* hydroxylated MgO(111), with 13.1 bridging OH per nm², etch step *Mg + *OH + HCl(g) → *Mg-Cl + H2O(g) (HCl turning OH into H2O), 0.91 nm² cell: r²SCAN+rVV10 bond length d_Mg–Cl in the product for the bond formed in the reaction 2.62 Å